Formula & Symmetry & Method & Mixing energy relative to CdTe and CdS in the P3121 structure [meV atom⁻¹] \\
\hline
orthorhombic Cd$_6$Te$_5$S & I222, orthorhombic & GGA-PBEsol & 13.64 \\